First-principles data

Formula, System, Method, Remark, Result
"NH₂/NH-terminated amorphous Si₃N₄ (4.3 NH₂/nm², 4.3 NH/nm²)", "reaction [C5H7O2]* + Mo(cht)(CO)3 → [C5H7O2]Mo(cht)(CO)2* + CO (Mo(cht)(CO)3 = tricarbonyl(cycloheptatriene)molybdenum) at a full inhibitor layer of acetylacetone (enol) (bound by Hacac + NH2* → C5H7O2* + NH3; 3.4 per nm²), less one molecule per cell,, 1.16 nm² periodic slab, gas held at 10 Pa", transition-state theory on HSE06-D3(BJ)//r2SCAN+rVV10, not checked against measurements; an unconfirmed saddle; its edge-sharing tetrahedra may be unusually reactive; one patch of a glass that a learned potential made; the slab has a lower form; with estimated vibrations, "log10 of the net turnover frequency in s⁻¹ at 150 °C, neglecting competing reactions -11.9; log10 of the net turnover frequency in s⁻¹ at 250 °C, neglecting competing reactions -9.8; log10 of the net turnover frequency in s⁻¹ at 350 °C, neglecting competing reactions -8.3"
a-SiO₂ slab with 4.1 surface OH per nm², "reaction O-H* + MoOCl4 → O-MoOCl3* + HCl at a full inhibitor layer of ethanol (bound by EtOH + OH* → C2H5O* + H2O; 3.4 per nm²), less one molecule per cell,, 1.45 nm² periodic slab, gas held at 10 Pa", transition-state theory on optB88-vdW//r2SCAN+rVV10, not checked against measurements; an unconfirmed saddle; one patch of a glass that a learned potential made; the separated products may be too high; the slab has a lower form; with estimated vibrations, "log10 of the net turnover frequency in s⁻¹ at 250 °C, neglecting competing reactions 1.5; log10 of the net turnover frequency in s⁻¹ at 400 °C, neglecting competing reactions 0.9; log10 of the net turnover frequency in s⁻¹ at 550 °C, neglecting competing reactions 0.5"